{"compound": "clean Si(100)-p(2×2) with buckled dimers", "system": "C atom (bonded to H, N and C; one of 2 alike) of intact adsorbed pyridine, coverage 0.85 × 10¹⁴ cm⁻²", "method": "PBEsol ΔSCF on r2SCAN+rVV10 geometries", "remark": "not checked against measurements; less sure, as electrons probably drifted into a level that the hole pulls down", "core-level C 1s binding-energy shift (relative to C bonded to H, N and C in gaseous pyridine) [eV]": -0.60}
{"compound": "SiO2 (amorphous, Si-CH3 coverage 4.1 nm⁻²)", "system": "C atom (in a molecule with no bond to the surface; bonded to 3 H and N; one of 8 alike) of intact adsorbed Sn(NMe2)4, coverage 0.69 × 10¹⁴ cm⁻²", "method": "HSE06 ΔSCF on r2SCAN+rVV10 geometries", "remark": "not checked against measurements; one small patch, and a learned potential made the glass", "C 1s BE shift vs. C bonded to 3 H and N in Sn(NMe2)4(g) [eV]": -0.56}
{"compound": "N-incorporated SiO2 on the polar surfaces of 4H-SiC", "system": "C atom (bonded to 4 Si at 1.87 to 1.89 Å; 6.4 Å into the 4H-SiC from the interface at the Si face (0001) of 4H-SiC) in a stack", "method": "PBEsol ΔSCF on HSE06 geometries", "remark": "atoms' shifts narrowly missed their lab check; one small model of the interface", "C 1s CLS vs. mean BE inside 4H-SiC [eV]": -0.03, "initial-state term of ΔEB(C 1s) relative to the mean EB inside the 4H-SiC [eV]": -0.03, "final-state contribution to the C 1s core-level shift relative to the mean line inside the 4H-SiC [eV]": 0.00}
{"compound": "clean (0001) surface of ruthenium", "system": "C atom (in C6H14N; bonded to 3 H and C; one of 4 alike) of the adsorbed product of the step SiH3(NiPr2) → SiH3* + NiPr2*, coverage 0.99 × 10¹⁴ cm⁻²", "method": "r2SCAN ΔSCF on r2SCAN+rVV10 geometries", "remark": "not checked against measurements; the product may have lower forms; a charge-transfer final state, so the main line may lie higher", "EB(C 1s) + Φ(adsorbate-free surface) − EB(C 1s, C bonded to 3 H and C in SiH3(NiPr2) gas) [eV]": -0.53, "final-state term of the C 1s CLS (ref. C bound to 3 H and C in SiH3(NiPr2) gas, adsorbate-free surface WF added) [eV]": -1.86}
{"compound": "amorphous InGaZnO4 surface with OH at an areal density of 6.9 nm⁻²", "system": "C atom (in C2H6Si; bonded to 3 H and Si; C-Si 1.88 Å) of the adsorbed product of the step O-H* + O-SiMe2(NMe2)* → (O)2SiMe2* + HNMe2 (earlier: SiMe2(NMe2)2 binds at O-H and loses NMe2 as HNMe2), coverage 0.86 × 10¹⁴ cm⁻²", "method": "r2SCAN ΔSCF on r2SCAN+rVV10 geometries", "remark": "not checked against measurements; one small patch, and a learned potential made the glass; the surface is metastable, as it has a lower form; the product may have lower forms", "change in C 1s binding energy from that of C bonded to one Si and 3 H in bis(dimethylamino)dimethylsilane vapour [eV]": -0.82, "C 1s XPS binding energy shift due to initial-state effects, relative to C attached to 3 H and Si in bis(dimethylamino)dimethylsilane (BDMADMS) vapor [eV]": 0.22, "final-state contribution to the C 1s binding-energy shift relative to C bonded to 3 H and Si in gas-phase SiMe2(NMe2)2 [eV]": -1.04}
{"compound": "clean (0001) face of Al2O3 in the alpha phase", "system": "C atom (bonded to H and 2 C; one of 3 alike) of intact adsorbed pyridine, coverage 0.73 × 10¹⁴ cm⁻²", "method": "HSE06 ΔSCF on r2SCAN+rVV10 geometries", "remark": "not checked against measurements; less sure, as electrons probably drifted into a level that the hole pulls down", "core-level C 1s binding-energy shift (relative to C bonded to H and 2 C in gaseous pyridine, 1.39 and 1.39 Å from its heavy neighbours) [eV]": 0.70}
{"compound": "β-Si3N4", "space_group": "P63/m", "system": "C on N's site next to C on Si's site, charge -1, on the N site with 3 Si at 1.73 to 1.74 Å, atom: C with 1 C at 1.37 Å and 2 Si at 1.81 Å, part of the defect", "method": "r2SCAN ΔSCF", "remark": "such values missed their lab check", "C 1s core-level binding energy shift relative to substitutional C on the Si site in charge state 0 [eV]": -7.33, "initial-state contribution to the C 1s core-level shift relative to substitutional C on the Si site in charge state 0 [eV]": -7.03, "C 1s XPS shift due to final-state effects (referenced to carbon substituting for silicon in the 0 charge state) [eV]": -0.30}
{"compound": "Ir(111), with a quarter layer of O in fcc hollows (2×2)", "system": "C atom (bonded to 3 H and Pt; 5.4 Å above the adsorbate-free surface's top heavy atom) of intact adsorbed Pt(MeCp)Me3, coverage 0.98 per nm²", "method": "RPBE ΔSCF on r2SCAN+rVV10 geometries", "remark": "not checked against measurements; a charge-transfer final state, so the main line may lie higher", "C 1s BE shift (adsorbate-free surface WF added, ref. C bonded to 3 H and Pt in MeCpPtMe3 gas) [eV]": 0.33}
{"compound": "amorphous HfO2 surface with OH at an areal density of 6.7 nm⁻²", "system": "C atom (bonded to 3 H and C) of intact adsorbed EtCOOH, coverage 0.84 × 10¹⁴ cm⁻²", "method": "PBEsol ΔSCF on r2SCAN+rVV10 geometries", "remark": "not checked against measurements; one small patch, and a learned potential made the glass", "core-level C 1s binding-energy shift (relative to C bonded to 3 H and C in gaseous EtCOOH) [eV]": -0.85}
{"compound": "clean (100)-oriented TiN surface", "system": "C atom (bonded to 3 H and N; one of 2 alike) of intact adsorbed HNMe2, coverage 0.86 × 10¹⁴ cm⁻²", "method": "RPBE ΔSCF on r2SCAN+rVV10 geometries", "remark": "not checked against measurements; the hole is probably overscreened in this small cell", "core-level C 1s binding-energy shift (relative to C bonded to 3 H and N in gaseous HNMe2, after adding the adsorbate-free surface's work function) [eV]": -1.70}
{"compound": "bare C54-phase TiSi2(001)", "system": "C atom (bonded to O and 2 C, and to Si of the surface) of intact adsorbed hexafluoroacetylacetone (enol), coverage 0.64 × 10¹⁴ cm⁻²", "method": "r2SCAN ΔSCF on r2SCAN+rVV10 geometries", "remark": "not checked against measurements; the thin slab distorts; the surface is metastable, as it has a lower form", "core-level C 1s binding-energy shift (relative to C bonded to O and 2 C in gaseous Hhfac, 1.31, 1.36 and 1.52 Å from its heavy neighbours, after adding the adsorbate-free surface's work function) [eV]": -3.68, "initial-state part of the C 1s shift (relative to C bonded to O and 2 C in gaseous Hhfac, 1.31, 1.36 and 1.52 Å from its heavy neighbours, after adding the adsorbate-free surface's work function) [eV]": -1.23, "final-state (screening) part of the C 1s shift (relative to C bonded to O and 2 C in gaseous Hhfac, 1.31, 1.36 and 1.52 Å from its heavy neighbours, after adding the adsorbate-free surface's work function) [eV]": -2.45}
{"compound": "hydroxylated wurtzite ZnO(0001), with 5.6 bridging OH per nm²", "system": "C atom (bonded to 3 H and C) of intact adsorbed acetic acid, coverage 0.92 per nm²", "method": "HSE06 ΔSCF on r2SCAN+rVV10 geometries", "remark": "not checked against measurements; the slab has an unscreened polarization field; at best metastable, as a reacted form is lower; a bond of the surface opens", "ΔEB(C 1s) relative to C coordinated by 3 H and one C in AcOH gas [eV]": -3.58}
{"compound": "clean (111) surface of rhodium", "system": "C atom (bonded to 2 F, and to 2 Rh of the surface) of intact adsorbed CF2, coverage 1.01 × 10¹⁴ cm⁻²", "method": "RPBE ΔSCF on r2SCAN+rVV10 geometries", "remark": "not checked against measurements", "C 1s CLS relative to C coordinated to 2 F in an isolated CF2 molecule, with the pre-adsorption surface work function added [eV]": -5.98}
{"compound": "(0001) face of AlN with three quarters of its outermost aluminum atoms bound to NH2 and the remainder to NH3", "system": "C atom (in C2H3O2, which has no bond to the surface; bonded to 3 H and C) of reacted acetic acid (split into C2H3O2 (with no bond to the surface) and H (on N)), coverage 1.00 × 10¹⁴ cm⁻²", "method": "PBEsol ΔSCF on r2SCAN+rVV10 geometries", "remark": "not checked against measurements; the slab has an unscreened polarization field; other products may be lower", "ΔEB(C 1s) relative to C coordinated by 3 H and one C in AcOH gas [eV]": -2.79}
{"compound": "4H-SiC", "system": "W interstitial defect (W(i)), 4H polytype, charge +2, atom: C with 3 Si at 1.85 to 1.93 Å and 1 W at 2.09 Å, 2.1 Å from the defect", "method": "PBEsol ΔSCF on r2SCAN geometries", "remark": "such values missed their lab check", "C 1s XPS chemical shift vs. the equivalent site in the defect-free crystal [eV]": 0.98, "ΔEB(C 1s) relative to the perfect-crystal C site average [eV]": 0.95}
{"compound": "clean (110)-oriented RuAl surface", "system": "C atom (bonded to 3 C and Ru; one of 3 alike) of intact adsorbed (2,4-dimethylpentadienyl)(ethylcyclopentadienyl)ruthenium, coverage 1.00 × 10¹⁴ cm⁻²", "method": "PBEsol ΔSCF on r2SCAN+rVV10 geometries", "remark": "not checked against measurements; partly dissociated, with a bond stretched by over 18%", "core-level C 1s binding-energy shift (relative to C bonded to 3 C and Ru in gaseous Ru(EtCp)(dmpd), 1.43, 1.43, 1.50 and 2.15 Å from its heavy neighbours, after adding the adsorbate-free surface's work function) [eV]": -1.00}